With TM, we obtain for a (1 0 0)-oriented surface of MgPd₂ in Pnma, No. 62 (thickness t = 10.9 Å) a density of states within about 0.2 eV of the Fermi energy of 0.467 states/eV per atom.

With M06-SX, we obtain for LaYMn₂Al₆ in Fm-3m, No. 225 a computed bandgap energy of 0.0 eV.

With HSE, we obtain for the (100) surface of Ta2PtPd4 in C2/m (8.9 Å film) a work function of 4.6 eV.

With r²SCAN, we obtain for Ga substituting for B in a sheet of BSe (1 in 32) an E_vac − E_CBM of 2.7 eV.